DFT results

PtCaGe [P213, No. 198] was studied in HSE06 hybrid DFT, where its theoretical band gap equals 0.00 eV.